DFT-r2SCAN gives Y2O2(O2) in No. 12 a net magnetization of 0.0 μB/atom.
r²SCAN+rVV10 predicts that Cd3BeTe4 in No. 186 has an incompressibility of 46 GPa.
DFT-r2SCAN predicts that the H_i defect in Sc2Pd3Ga in No. 164 has a H binding energy (one added atom) of 0.24 eV, an effective volume of one added hydrogen atom of 2.7 Å³ and a change in total magnetic moment of the cell on adding one H atom of 0.00 Bohr magnetons.
DFT-HSE06 gives YIn7O12 in R3 a calculated bandgap of 3.1 eV.
RPBE gives Cu2MnTi3Se8(0001) surface in No. 166 a ΔE_N (RPBE) of 0.70 eV.
RPBE predicts that Y4RhSe3(1 0 0) surface in No. 217 has a ΔE_N (RPBE) of -1.23 eV.
DFT-HSE06 predicts that Cs3K(SO4)Te in Pmn21 has a formation energy of -1.7 eV atom⁻¹.
DFT-r2SCAN gives the (110) surface of Sr3La(CN2)2F5 in Cm a surface energy per unit area of 0.7 J/m^2.
DFT-r2SCAN predicts that ZrMnAl in No. 74 has a formation energy of -0.4 eV atom⁻¹.
DFT-r2SCAN gives ThCo2Sn in Fm-3m a shear modulus G of 52 GPa and a Young's modulus of 138 GPa.
r²SCAN+rVV10 gives TiTe2 in No. 165 a sliding barrier ΔE_slide of 0.33 meV/Å² and an interlayer sliding barrier (at the harder gap if there are two) of 0.33 meV/Å².
r²SCAN+U ΔSCF, scaled to measurement gives LiSrCaZnPN4 in No. 4 (remark: in a strongly distorted host) an est. first 4f-to-5d transition energy of Ce(III) in absorption of 1.78 eV.
DFT-r2SCAN gives the (101) surface of MgTa2O6 in Pbcn a surface energy per unit area of 0.9 J/m^2.
DFT-r2SCAN gives interstitial O in Zr5Si4 in P63/mcm an O binding energy (one added atom) of 2.66 eV, an effective volume of one added oxygen atom of 8.7 Å³ and a change in total magnetic moment of the cell on adding one O atom of 0.00 Bohr magnetons.
HSEsol predicts that Mg5Cd24SnSe30 in No. 1 has a calculated bandgap of 0.9 eV.
DFT-r2SCAN gives Ta2Co3Si2 in No. 160 a calculated bandgap of 0.0 eV.
r²SCAN+U gives La2Cu2O5 in No. 6 a shear modulus G of 37 GPa and a Young's modulus of 99 GPa.
DFT-r2SCAN predicts that V4CoNi3Cu4 in No. 2 has a shear modulus G of 67 GPa and a Young's modulus of 178 GPa.
DFT-r2SCAN gives the (0 0 1) facet of umangite (Cu3Se2) a surface energy per unit area of 0.4 J/m^2.
r²SCAN+rVV10 gives KBa2BiI2 in No. 166 a shear modulus G of 10 GPa and a Young's modulus of 25 GPa.
DFT-r2SCAN gives Mg2CdAs2 in No. 73 a net magnetization of 0.0 μB/atom.
DFT-r2SCAN gives Fe6Ga2B(10-10) surface in No. 189 a surface energy per unit area of 1.8 J/m^2.
r²SCAN+rVV10 predicts that AcGa2(10-11) surface in No. 191 has a surface energy per unit area of 1.1 J/m^2.
r²SCAN+rVV10 predicts that ordered Mg0.25Hg0.5Cd0.25Se in No. 121 has a net magnetization of 0.0 μB/atom.